DFT results

With r2SCAN, we obtain for AuNb3Pd [I4mm] a formation enthalpy of -0.24 eV atom⁻¹.

With r2SCAN+rVV10, we obtain for Ge3O9Si2 [C2] a formation enthalpy of -2.20 eV atom⁻¹.

With r2SCAN, we obtain for BiLaNi [F-43m] a formation enthalpy of -0.76 eV atom⁻¹.

Calculations on CNS2Sc [P2_1/m] with r2SCAN+rVV10 yield a formation enthalpy of -0.94 eV atom⁻¹.

Calculations on LaLu5Rh2Ru2 [Cm] with r2SCAN yield a formation enthalpy of -0.56 eV atom⁻¹.

With r2SCAN, we obtain for GeLiSnSr [Cmcm] a formation enthalpy of -0.57 eV atom⁻¹.

With PBEsol, we obtain for LiMgRhZn [F-43m] a formation enthalpy of -0.36 eV atom⁻¹.

Calculations on HgNbS2 [P-6m2] with r2SCAN yield a formation enthalpy of -0.91 eV atom⁻¹.

Calculations on I2InTl [Amm2] with r2SCAN+rVV10 yield a formation enthalpy of -0.62 eV atom⁻¹.

Calculations on Pd2Zn [I4/mmm] with PBEsol yield a formation enthalpy of -0.45 eV atom⁻¹.

With HSE06+D3, we obtain for AgGaHg2Te4 [Cm] a formation enthalpy of -0.22 eV atom⁻¹.

Calculations on Heusler AlNi2Zr with r2SCAN yield a formation enthalpy of -0.61 eV atom⁻¹.

With r2SCAN, we obtain for BeS4Zn3 [Pm] a formation enthalpy of -1.01 eV atom⁻¹.

Calculations on NiS4Ti2 [C2/m] with r2SCAN yield a formation enthalpy of -1.33 eV atom⁻¹.

Calculations on CaF8Sn3 [Ia-3] with r2SCAN+rVV10 yield a formation enthalpy of -2.88 eV atom⁻¹.

With PBE, we obtain for Co2Fe2MnV [P3m1] a formation enthalpy of -0.03 eV atom⁻¹.